Computed values

gas-phase protolysis TaH2(CH3O)Cp2 + CH3OH → TaH(CH3O)2Cp2 + H2 / ωB97X-D3(BJ) / entropy change of the reaction at 298 K and 1 bar -52.0 J/(mol K) / ΔZPVE from reactants to products -17.1 kJ/mol
gas-phase protolysis Pt(MeCp)(CH3)3 + N2H4 → Pt(NH2NH)(MeCp)(CH3)2 + CH4 / ωB97X-D3(BJ) / entropy change of the reaction at 298 K and 1 bar -38.1 J/(mol K)
abstraction reaction Ga(C2H5)3 + Br → Ga(CH3CH)(C2H5)2 + HBr in the gas phase / ωB97X-D3(BJ) / entropy change of the reaction at 298 K and 1 bar 34.3 J/(mol K) / ΔZPVE from reactants to products -17.4 kJ/mol
gas-phase protolysis Sc(Me-amd)Cp2 + HCOOH → Sc(HCOO)Cp2 + HMe-amd, HMe-amd: N,N'-dimethylacetamidine, Me-amd: N,N'-dimethylacetamidinate / ωB97X-D3(BJ) / entropy change of the reaction at 298 K and 1 bar -0.2 J/(mol K) / ΔZPVE from reactants to products 4.7 kJ/mol
protonolysis reaction BBr3(g) + HN(CH3)2(g) → BBr2N(CH3)2(g) + HBr(g) / ωB97X-D3(BJ) / entropy change of the reaction at 298 K and 1 bar -20.1 J/(mol K) / ΔZPVE from reactants to products -8.1 kJ/mol
abstraction reaction Ga(C2H5)3 + F → Ga(C2H4)(C2H5)2 + HF in the gas phase / ωB97X-D3(BJ) / entropy change of the reaction at 298 K and 1 bar 12.9 J/(mol K) / ΔZPVE from reactants to products -7.2 kJ/mol
addition Nb((CH3)3CN)(N(CH3)2)3(g) + BCl3(g) → Nb(BCl2NC(CH3)3)(N(CH3)2)3Cl(g) / ωB97X-D3(BJ) (remark: a species has a lower, rearranged form) / entropy change of the reaction at 298 K and 1 bar -204.1 J/(mol K) / ΔZPVE from reactants to products 15.2 kJ/mol
ligand-exchange pathway from RuOF4 + SiH2Cl2 to RuOClF3 + SiH2ClF in the gas phase / ωB97X-D3(BJ) / entropy change of the reaction at 298 K and 1 bar 15.7 J/(mol K) / ΔZPVE from reactants to products 0.4 kJ/mol
the gas-phase protolysis Ti(OH)F3 + H2O → Ti(OH)2F2 + HF / ωB97X-D3(BJ) / entropy change of the reaction at 298 K and 1 bar 3.9 J/(mol K) / ΔZPVE from reactants to products -4.2 kJ/mol
gas-phase ligand exchange TaCp(CO)4 + AlCl3 → TaCl(CO)4 + AlCpCl2 / ωB97X-D3(BJ) / entropy change of the reaction at 298 K and 1 bar 16.1 J/(mol K) / ΔZPVE from reactants to products -0.9 kJ/mol
ligand-exchange pathway from MoH3Cl + SiH4 to MoH4 + SiH3Cl in the gas phase / ωB97X-D3(BJ) / entropy change of the reaction at 298 K and 1 bar -2.6 J/(mol K) / ΔZPVE from reactants to products -0.9 kJ/mol
gas-phase abstraction Ru(cymene)(chd) + H → Ru(cyclo[C(C(CH3)2)CHCHC(CH3)CHCH])(chd) + H2, chd: 1,3-cyclohexadiene, cymene: p-cymene / ωB97X-D3(BJ) / entropy change of the reaction at 298 K and 1 bar 29.0 J/(mol K)
protonolysis reaction Ti(CH3)(NH2)Cl2(g) + NH3(g) → Ti(CH3)(NH2)2Cl(g) + HCl(g) / ωB97X-D3(BJ) / entropy change of the reaction at 298 K and 1 bar 6.4 J/(mol K) / ΔZPVE from reactants to products -11.6 kJ/mol
ligand-exchange pathway from ReF6 + BH3 to ReHF5 + BH2F in the gas phase / ωB97X-D3(BJ) / entropy change of the reaction at 298 K and 1 bar 36.6 J/(mol K) / ΔZPVE from reactants to products 7.7 kJ/mol
abstraction reaction Ga(CH3)3 + Br → Ga(CH2)(CH3)2 + HBr in the gas phase / ωB97X-D3(BJ) / entropy change of the reaction at 298 K and 1 bar 30.7 J/(mol K) / ΔZPVE from reactants to products -16.9 kJ/mol
gas-phase protolysis TaH3Cp2 + CH3C(O)OH → TaH2(CH3C(O)O)Cp2 + H2 / ωB97X-D3(BJ) / entropy change of the reaction at 298 K and 1 bar -57.2 J/(mol K) / ΔZPVE from reactants to products -17.5 kJ/mol
ligand-exchange pathway from WOCl4 + In(CH3)3 to WO(CH3)Cl3 + In(CH3)2Cl in the gas phase / ωB97X-D3(BJ) / entropy change of the reaction at 298 K and 1 bar 1.0 J/(mol K) / ΔZPVE from reactants to products 5.2 kJ/mol
protonolysis reaction PtF6(g) + PH3(g) → Pt(PH2)F5(g) + HF(g) / ωB97X-D3(BJ) (remark: a species has a lower, rearranged form; a species is a high-lying triplet, not what would really form) / entropy change of the reaction at 298 K and 1 bar 28.4 J/(mol K) / ΔZPVE from reactants to products -0.6 kJ/mol
protonolysis reaction GeH4(g) + CH3C(O)OH(g) → GeH3OC(CH3)(O)(g) + H2(g) / ωB97X-D3(BJ) / entropy change of the reaction at 298 K and 1 bar -25.5 J/(mol K) / ΔZPVE from reactants to products -15.8 kJ/mol
the gas-phase protolysis W(CH3)6 + HCOOH → W(HCOO)(CH3)5 + CH4 / ωB97X-D3(BJ) / entropy change of the reaction at 298 K and 1 bar -48.5 J/(mol K) / ΔZPVE from reactants to products 1.2 kJ/mol
gas-phase abstraction pathway from RhH(CO)4 + CF3 to Rh(CO)4 + CHF3 / ωB97X-D3(BJ) / entropy change of the reaction at 298 K and 1 bar 0.9 J/(mol K) / ΔZPVE from reactants to products 10.6 kJ/mol
the gas-phase protolysis SiH2I2 + H2O2 → SiH2IOOH + HI / ωB97X-D3(BJ) / entropy change of the reaction at 298 K and 1 bar -8.7 J/(mol K) / ΔZPVE from reactants to products -10.6 kJ/mol
the gas-phase ligand exchange InH(CH3)2 + AlH3 → InH2(CH3) + AlH2(CH3) / ωB97X-D3(BJ) / entropy change of the reaction at 298 K and 1 bar 20.7 J/(mol K) / ΔZPVE from reactants to products -0.3 kJ/mol
the gas-phase oxidative addition Rh(MeCp) + Cl2 → Rh(MeCp)Cl2 / ωB97X-D3(BJ) / entropy change of the reaction at 298 K and 1 bar -163.1 J/(mol K) / ΔZPVE from reactants to products 9.6 kJ/mol
the gas-phase protolysis NiCp2 + HBr → NiCpBr + CpH / ωB97X-D3(BJ) / entropy change of the reaction at 298 K and 1 bar 37.7 J/(mol K) / ΔZPVE from reactants to products 11.0 kJ/mol
gas-phase insertion reaction of SiF2 with Nb(CH3)3Cl2 giving Nb(SiClF2)(CH3)3Cl / ωB97X-D3(BJ) / entropy change of the reaction at 298 K and 1 bar -175.9 J/(mol K) / ΔZPVE from reactants to products 7.6 kJ/mol
the gas-phase ligand exchange MoF5 + SiH3N(CH3)2 → Mo(N(CH3)2)F4 + SiH3F / ωB97X-D3(BJ) / entropy change of the reaction at 298 K and 1 bar -28.4 J/(mol K) / ΔZPVE from reactants to products 2.8 kJ/mol
the gas-phase abstraction RuH2(PF3)4 + H → RuH(PF3)4 + H2 / ωB97X-D3(BJ) / entropy change of the reaction at 298 K and 1 bar 20.5 J/(mol K) / ΔZPVE from reactants to products 4.0 kJ/mol
gas-phase ligand exchange Ir(Me-amd)(CO)2 + AlCl3 → IrCl(CO)2 + Al(Me-amd)Cl2, Me-amd: N,N'-dimethylacetamidinate / ωB97X-D3(BJ) / entropy change of the reaction at 298 K and 1 bar 10.4 J/(mol K) / ΔZPVE from reactants to products 0.5 kJ/mol
gas-phase insertion reaction of GeH2 with HfF4 giving Hf(GeH2F)F3 / ωB97X-D3(BJ) (remark: the bond is only partly broken in the product) / entropy change of the reaction at 298 K and 1 bar -137.8 J/(mol K) / ΔZPVE from reactants to products 12.3 kJ/mol
gas-phase ligand exchange Ni(Me-amd)2 + BH3 → NiH(Me-amd) + BH2N(C(CH3)(NCH3))(CH3), Me-amd: N,N'-dimethylacetamidinate / ωB97X-D3(BJ) / entropy change of the reaction at 298 K and 1 bar 62.7 J/(mol K) / ΔZPVE from reactants to products 2.9 kJ/mol
the gas-phase protolysis MoBr4 + HCl → MoBr3Cl + HBr / ωB97X-D3(BJ) / entropy change of the reaction at 298 K and 1 bar 15.5 J/(mol K) / ΔZPVE from reactants to products -0.7 kJ/mol